Simulation summary

According to HSE06, W2Ta2C3 (space group C2/m) has a heat of formation of -0.38 eV per atom.
At the MACE-MPA-0 (machine-learned potential) level, Ti2Cr (space group I4/mmm) shows a heat of formation of 0.02 eV per atom.
According to N12, HfTiNbPb (space group P4mm) has a heat of formation of -0.07 eV per atom.
At the HSE06 level, Hf2NbVN4 (space group P-1) (P-1-type order, 80% pairs of dissimilar atoms) (remark: doubtful: it includes the strain energy of another functional's geometry) shows a heat of formation of -1.46 eV per atom.
At the HSE06 level, Mg2SiS4 (space group P-3m1) shows a heat of formation of -1.21 eV per atom.
At the PBEsol level, TaMnPd6 (space group P4/mmm) shows a heat of formation of -0.41 eV per atom.
According to PET-OMat-S (machine-learned potential), ordered MgS0.25Se0.75 (space group P3m1) has a heat of formation of -1.29 eV per atom.
At the PBEsol+D3(BJ) level, Sr3PbH2 (space group Cmcm) (remark: doubtful: it includes the strain energy of another functional's geometry) shows a heat of formation of -0.61 eV per atom.
At the PBEsol level, BaLaZnNbO6 (space group P1) shows a heat of formation of -2.80 eV per atom.
According to PBEsol, CsPF4 (space group C2) has a heat of formation of -2.51 eV per atom.
At the r2SCAN level, MnFe4Pt3Co4 (space group Pmmm) shows a heat of formation of -0.21 eV per atom.
At the SOGGA level, SrAu4Sb4 (space group I4/m) (remark: doubtful: it includes the strain energy of another functional's geometry) shows a heat of formation of -0.20 eV per atom.
According to r2SCAN, CoPdFe6Pt2Ni6 (space group Cm) has a heat of formation of -0.09 eV per atom.
According to PET-OMat-S (machine-learned potential), CuAl8 (space group I4/mmm) has a heat of formation of -0.02 eV per atom.
At the rSCAN level, BaNiGe2 (space group R-3m) (remark: doubtful: it includes the strain energy of another functional's geometry) shows a heat of formation of -0.50 eV per atom.
At the mBEEF level, ScInGaTiO6 (space group R3) (remark: doubtful: it includes the strain energy of another functional's geometry) shows a heat of formation of -2.63 eV per atom.